Computed values

[r2SCAN+rVV10] I4mm Pb2ZrTiO6(110) [perovskite (100)] on P21/c Ca3WO6(001): work of separation = 2.91 J/m², shortest distance across = 1.83 Å, interface dipole = 0.940 eV
[r²SCAN] PdHf3O8 (palladium hafnium oxide) [P2, #3]: volume = 11.8 Å³/atom
[r²SCAN] Hf2Ta4N3 [P42/mnm], (111) surface: surface energy = 2.64 J/m2
[GGA-PBEsol] MgNb2O4 (magnesium niobium oxide) [Pbcm, #57]: density = 5.88 g/cm³, energy above competing phases = -48 meV/atom
[r2SCAN+rVV10 with HSE06 band edges] F-43m InP(111)B on P63mc CdS(0001)A: valence offset (film less substrate) = 0.618 eV, conduction offset (film less substrate) = -0.192 eV; vs measured: the interface of InP with CdS: valence band offset = 0.77 eV (in size, (100) face, crystalline CdS on InP(100), photoemission), conduction band offset = 0.3 eV (CdS's edge is the higher, (110) face, crystalline CdS on InP(110), photoemission)
[r2SCAN+rVV10 with HSE06 band edges] YGa2(0001)/MgO(100) contact (remark: this method failed a lab check: a barrier's change between two metals on one substrate): electron barrier = 1.47 eV, hole barrier = 5.22 eV
[r2SCAN+rVV10] P-6m2 WC(11-20) on P63mc ZnO(11-20): shortest distance across = 1.99 Å, interface dipole = -0.505 eV
[r2SCAN+rVV10] tetragonal GeO2(100) on WSe2(0001): work of separation = 0.320 J/m², shortest distance across = 3.13 Å, interface dipole = 0.558 eV
[r2SCAN+rVV10] Fm-3m CoSi2(110) on F-43m BN(100), fit 2 (remark: this method failed a lab check: work of separation): work of separation = 3.33 J/m²
[r2SCAN+rVV10] F-43m CuCl(110) on Cmc21 Bi2SiO5(100), fit 2: shortest distance across = 1.94 Å, interface dipole = 0.260 eV
[r2SCAN+rVV10] Ni(001)–SnO2(110) interface: spacing = 1.50 Å
[r2SCAN+rVV10] ZnTe(110) on AuBr(001): work of separation = 0.190 J/m², shortest distance across = 3.53 Å, interface dipole = 0.156 eV